Simulation summary

Calculations on MgMn2SnO6 (No. 146) with r2SCAN+U yield a volume of 10.8 Å³ per atom.